Simulation summary

According to B2GP-PLYP-D3(BJ)//ωB97X-D3(BJ), the gas-phase dissociative ionization e⁻ + RhH(chd) → Rh(chd) + H⁺ + 2 e⁻ (chd: 1,3-cyclohexadiene) (remark: not checked against measurements) has a 0 K thermochemical limit for the reaction of 16.66 eV.
According to ωB97M-V/SMD//B3LYP-D4 with no outer waters, the aqueous equilibrium [Ga(H2O)6]³⁺ + C6H4O2²⁻ ⇌ [Ga(C6H4O2)(H2O)4]⁺ + 2 H2O (ligand, in any protonation state: catecholate) (remark: this method missed its lab check; the method's mean absolute error on like measurements is 8.1 log units) has a log stability constant (log₁₀ K) at 25 °C of 43.7 and a standard reaction Gibbs energy at 25 °C of -249.5 kJ/mol.
At the harmonic transition-state theory on RPBE//rev-vdW-DF2 level, the surface reaction CCHCHCHO* + O* ⟶ CCHCHCO* + OH* on the W(110) slab shows a log10 of the forward rate coefficient in s⁻¹ per surface site at 200 °C, for unit coverages of the reactants of -2.5, a log10 of the forward rate coefficient in s⁻¹ per surface site at 300 °C, for unit coverages of the reactants of 0.2, a log10 of the forward rate coefficient in s⁻¹ per surface site at 400 °C, for unit coverages of the reactants of 2.1 and a lg(k_rev/s⁻¹) at 300 °C, site-normalised, unit coverages of 5.6.
At the HSE06 on r²SCAN geometries level, an O atom (bonded to 1 In, 1 Ga and 1 Zn at 1.85 to 2.16 Å) in amorphous In-Ga-Zn-O (In:Ga:Zn = 4:2:3) (quenched structure 5, no defects) (remark: such values missed their lab check; a learned potential made the glass) shows a ¹⁷O QCC (C_Q) of 4.80 MHz.
According to PBE0-D3(BJ)//ωB97X-D3(BJ), the dissociative attachment process e + ZrI2 → I + ZrI⁻ in the gas phase (remark: not checked against measurements) has a 0 K thermochemical limit for the reaction of 2.79 eV.
At the DD-RSH-CAM level, an Au interstitial (Au_i) in quartz (SiO2) in P3221, no. 154 (remark: a lower state may be missing; this method missed its lab check) shows a lower end of the stable charge-state range of -1 e.
At the ωB97M(2)//PBE0-D3(BJ) level, the gas-phase reaction SiH2(C2H4) → SiH2 + C2H4 (remark: not checked against measurements) shows a bond dissociation energy at 298 K (as an enthalpy) of 192.5 kJ/mol.
According to r2SCAN, B-substituted GaN in the layered hexagonal phase, kept flat, with B at 6.25% cation-site occupancy (relaxed lattice parameters and positions (zero stress), one Ga45B3N48 SQS, no configurational averaging) (remark: not checked against measurements) has an energy above the wurtzite phase of 451.4 meV per formula unit.
At the harmonic transition-state theory on RPBE//rev-vdW-DF2 level, the reaction CCN* → CN* + C* on Al-terminated γ-TiAl(110) shows a decadic logarithm of the forward rate coefficient in s⁻¹ at 200 °C of 1.0, a decadic logarithm of the forward rate coefficient in s⁻¹ at 300 °C of 3.1, a decadic logarithm of the forward rate coefficient in s⁻¹ at 400 °C of 4.7 and a lg(k_rev/s⁻¹) at 300 °C, site-normalised, unit coverages of 4.8.
According to r²SCAN+rVV10, zinc-blende-type GaN alloyed with Ca and Hf at cation fractions of 25% and 25%, respectively (relaxed lattice parameters and positions (zero stress), one Ga24Ca12Hf12N48 SQS, no configurational averaging) has a cell volume per cation of 27.41 Å3.
At the r²SCAN+rVV10 level, the etch step (*N)SiF3 + H2O(g) → *NH + SiF3(OH)(g) (H2O breaking the last Si-N back bond; once the site has reacted with 2 HF) on β-Si3N4(0001) with 6.0 OH and 6.0 NH per nm² (1.50 nm² cell) (remark: the surface is metastable, as it has a lower form) shows a length of the newly formed N–H bond in the product of 1.01 Å.
According to HSE06-D3(BJ)//r²SCAN+rVV10, the reaction O-H* + butanal → O-(butanal·H)* on hydroxylated m-ZrO2(-111) slab carrying 4.5 bridging OH per nm² (A = 1.33 nm² per cell) (remark: not checked against measurements) has a reaction energy from the separated reactants to the adsorbed products of -0.75 eV.
At the ωB97M-V//ωB97X-D3(BJ) level, gaseous CH2CHCH (remark: not checked against measurements) shows an adiabatic electron affinity EA_ad of 0.86 eV.
At the HSE06-D3(BJ)//r²SCAN+rVV10 level, the reaction Cu* + Al(CH3)3(g) → [1 Al in Cu's place, with 2 CH3 adsorbed]* + Cu(CH3)(g) at a top Cu atom (originally bonded to 1 O) on clean Cu2O(111) surface (surface area of 1.24 nm² per cell) (remark: not checked against measurements) shows an energy change of the conversion reaction of -1.90 eV.
At the BEEF-vdW on rescaled rev-vdW-DF2 geometries level, a single Hf_Ir defect on a site 4.6 Å under the stepped (211) surface of Ir (remark: the same calculation in rev-vdW-DF2 missed its lab check on pure metals) shows an energy to replace one iridium atom with hafnium using the elemental solids as reservoirs of -2.23 eV.
At the r²SCAN-D4/SMD//B3LYP-D4 level, the aqueous oxidation of the Si-H bond of SiH-H on an edge of a ten-atom cage cut from silicon and capped with H, as on a (100) face (a cluster model of silicon) by peracetic acid (3 further explicit waters, etchant at 1 mol/L, an alternative to the lowest path found, one-step oxidation) (remark: this method missed its lab check) shows a Gibbs energy of activation at 25 °C taken as the largest increase from the reactants or any preceding minimum of 74.6 kJ/mol.
At the r2SCAN level, a freestanding 1.14-nm-thick (001)-oriented thin film of tetragonal TaP in I41md, no. 109 (8 atomic planes, asymmetric termination (top: Ta), 300 K, I ∥ in-plane <100> axis of higher conductance, from atomic-sphere weights) (remark: magnetic here, unlike the bulk, perhaps spuriously; functionals differ widely on its moments) shows a proportion of the total ballistic conductance G_bal in atomic plane 1 from the top (a plane of tantalum) of 30.2 %, a proportion of the total ballistic conductance G_bal in atomic plane 2 from the top (a plane of phosphorus) of 1.8 %, a proportion of the total ballistic conductance G_bal in atomic plane 3 from the top (a plane of tantalum) of 19.6 %, a proportion of the total ballistic conductance G_bal in atomic plane 4 from the top (a plane of phosphorus) of 2.4 %, a proportion of the total ballistic conductance G_bal in atomic plane 5 from the top (a plane of tantalum) of 18.3 % and a proportion of the total ballistic conductance G_bal in atomic plane 6 from the top (a plane of phosphorus) of 2.6 %.
According to r2SCAN, an O vacancy with one H inside, in amorphous InGaO (cation ratio In:Ga = 1:1) (charge: 0, H–Ga bond: 1.55 Å, H–In bond: 1.95 Å, nearest O to H: 2.33 Å) (remark: a learned potential made the glass) has a net charge on H by Bader partitioning of -0.42 e.
At the RPBE//rev-vdW-DF2 level, *MoO(OH) → *MoO2 + *H over Mo(111) shows an Ea from the adsorbed reactant of 0.76 eV.
According to rev-vdW-DF2, OH on clean C54-TiSi2(001) (molecular adsorption, coverage 0.64 nm⁻²) (remark: not checked against measurements; the thin slab distorts; the surface is metastable, as it has a lower form) has a ΔE_ads (negative means binding) of -4.48 eV.
At the HSE06 on r²SCAN geometries level, a Zn atom (bonded to 4 O; 3.70 Å from the defect) at an O vacancy (charge +2; the missing O was bonded to 2 In and 1 Zn; nearest metals Zn at 2.8 Å, In at 2.9 Å, Zn at 3.2 Å, In at 3.3 Å and Ga at 3.6 Å) in InGaZnO4 in a low-density amorphous state at 5.53 g/cm³ (remark: such values missed their lab check; a learned potential made the glass) shows a C_Q(⁶⁷Zn) of 11.7 MHz.
At the r²SCAN+rVV10 level, one H2 molecule in hydrogenated amorphous silicon carbonitride (SiCN:H) with 21% H (modelled as Si46N32C26H28) (at one cell's bottleneck, in a ring of 8 Si, 4 C and 4 N atoms, centred 1.62 Å from the nearest atom of the undisturbed glass, closest contact H to H 1.57 Å, at the transition state) (remark: the glass is a bond-switching model; for the intact gas, which may also react with the glass) shows a highest harmonic frequency from the guest-only partial Hessian of 4200 cm^-1, a 2nd highest harmonic frequency of the guest (host atoms fixed) of 780 cm^-1, a 3rd largest harmonic wavenumber of the guest species with the host immobilized of 620 cm^-1, a 4th largest harmonic wavenumber of the guest species with the host immobilized of 540 cm^-1 and a 5th largest harmonic wavenumber of the guest species with the host immobilized of 270 cm^-1.
At the PBEsol level, one Ta adatom at the triangular-microfaceted B step of the Cu(111) surface (remark: the adatom is metastable, as it's lower once it enters or rearranges the surface; functionals disagree on its spin) shows an adatom energy at the step bottom relative to the terrace of -1.347 eV.
According to HSE06 (relaxed in HSE06), an O vacancy in amorphous In-Zn oxide (In:Zn = 1:1) (remark: a learned potential made the glass; not checked against measurements) has a spread (σ) between samples of the long-range migration energy barrier from the most stable site, charge +2 of 0.15 eV.